At the LDA level, BiCuSeO [P4/nmm] shows an average volume per atom of 16.4 Å3/atom.
According to SevenNet-0 (machine-learned potential), In₂AlGaO₆ [R3] has an average volume per atom of 11.3 Å3/atom.
At the PET-MAD-S 1.6 (machine-learned potential) level, Cd₂Hg₂Mg₃ZnSe₈ [Cm] shows an average volume per atom of 27.3 Å3/atom.
At the r²SCAN level, Na6Mn2C2AsPO14 [Pm] shows an average volume per atom of 12.0 Å3/atom.